Calculated properties

the reaction NH3* + F* → NH2* + HF* on Si-terminated ZrSi2(021) (axes c < a < b) by optB88-vdW//rev-vdW-DF2 (remark: not checked against measurements) => reaction energy E_rxn, non-interacting separate adsorbates 0.56 eV
HfZrO4 (Pc), Y on Zr's site next to interstitial H, polar orthorhombic phase, Hf and Zr in alternate (001) planes, charge -1, spin 1/2, about C1 symmetry, nucleus: O with 2 Hf at 2.13 to 2.28 Å and 2 Zr at 2.14 to 2.21 Å, 2.21 Å from the atom with the most spin by DD-PBE0 on HSE06 geometries (remark: this charge is never the stable one; the sign means little, as η is near 1) => ¹⁷O quadrupole coupling constant 1.25 MHz